1. Sb<sub>4</sub>Se<sub>4</sub>Br<sub>3</sub>Cl (Cm): LDA (remark: without LO-TO splitting) highest optical phonon frequency at Γ 228 cm⁻¹
2. YCu<sub>4</sub>In (F-43m): HSE06 computed band gap E<sub>g</sub> 0.00 eV